Formula, Symmetry, System, Theory, Remark, Surface energy [J/m2]
LiBaN, P42/mmc, (100) surface, r2SCAN meta-GGA, -, 0.57
(001)-oriented Cu15CdGa4 surface, #123, -, r2SCAN meta-GGA, -, 1.21
(10-11)-oriented C14 W2Ni3Si surface, -, -, r2SCAN meta-GGA, -, 3.18
(100)-oriented CdI2 surface, #122, -, r2SCAN+rVV10, -, 0.27
Sn3(P2O7)2, P21/c, (10-1) surface, r2SCAN meta-GGA, -, 0.33
Ti2MoC2, C2/m, (20-1) surface, r2SCAN meta-GGA, -, 1.82
(101)-oriented Tm2PbTe surface, #141, -, r2SCAN+rVV10, -, 0.95
(111)-oriented pyrochlore Y2Zr2O7 surface, -, -, r2SCAN meta-GGA, may be polar, 1.47
(21-30)-oriented HfSe surface, #187, -, r2SCAN meta-GGA, -, 1.66
(103)-oriented Sc2TiPt3 surface, #123, -, r2SCAN meta-GGA, -, 1.34
Na2Ca2(CO3)3, Amm2, (111) surface, r2SCAN+rVV10, -, 0.71
(001)-oriented NaZn2F5 surface, #63, -, r2SCAN+rVV10, -, 0.62
(10-11)-oriented Ti11OsB24 surface, #166, -, r2SCAN meta-GGA, -, 2.84
Sb2TeSe2, R3m, (0001) surface, r2SCAN+D4, -, 0.15
HfVIr, Imma, (112) surface, r2SCAN meta-GGA, -, 2.80
(111)-oriented ordered CuIn0.125Ga0.875O2 surface, #1, -, r2SCAN meta-GGA, -, 0.77
(001)-oriented LiPb3 surface, #139, -, r2SCAN meta-GGA, -, 0.34
Ca2Pd6Sb, Fm-3m, (100) surface, r2SCAN meta-GGA, -, 1.09
(102)-oriented W2BeB surface, #38, -, r2SCAN meta-GGA, -, 3.54
(110)-oriented HgGe2O5 surface, #2, -, r2SCAN meta-GGA, -, 0.50
Mg2GaSbN4, Pmn21, (010) surface, r2SCAN meta-GGA, -, 1.33
Ta8Au, I4/mmm, (301) surface, r2SCAN meta-GGA, -, 2.60
(10-1)-oriented InB15As8P8 surface, #5, -, r2SCAN meta-GGA, -, 1.46
ZrMo2Al4, I4/mmm, (001) surface, r2SCAN meta-GGA, -, 2.16
(331)-oriented ordered Sn0.5Ge0.5O2 surface, #65, -, r2SCAN meta-GGA, -, 1.40
ThNi2, P6/mmm, "(11-22) surface, no spin", r2SCAN meta-GGA, -, 1.41
(301)-oriented Rb2SbBr5 surface, #107, -, r2SCAN+rVV10, -, 0.17
Li2PtSb, F-43m, (221) surface, r2SCAN+rVV10, -, 0.89
(111)-oriented La3Ru8B6 surface, #69, -, DFT (PBEsol), -, 2.09
(10-12)-oriented ErCuPb surface, #186, -, r2SCAN meta-GGA, -, 1.15
SrMg4Ag, Pmma, (102) surface, r2SCAN meta-GGA, -, 0.71
(20-1)-oriented Hf5O2 surface, #15, -, r2SCAN meta-GGA, -, 1.98